Calculated properties

Calculations on Ca2Pd3P4 in I4/mmm, tetragonal with r²SCAN yield a width of hyperbolic range of 0.00 eV and a mean interband ε2 from 800 to 2500 nm of 28.
Calculations on SrCa2Au6 in Immm, orthorhombic with r²SCAN yield a width of hyperbolic range of 0.00 eV and a mean interband ε2 from 800 to 2500 nm of 17.